Computed values

Crystal & Case & Theory & Remark & ΔE_B(Ca 2p) relative to Ca_Al (q = -1) [eV] & Initial-state contribution to the Ca 2p core-level shift relative to substitutional Ca on the Al site in charge state -1 [eV] & Final-state contribution to the Ca 2p core-level shift relative to Ca on the Al site in charge state -1 [eV] \\
\hline
α-Al₂O₃ & Hᵢ-Ca_Al complex, charge 0, atom: Ca with 6 O at 2.07 to 2.37 Å, part of the defect & r²SCAN ΔSCF & such values missed their lab check, which had only other elements & 0.69 & 0.67 & 0.02 \\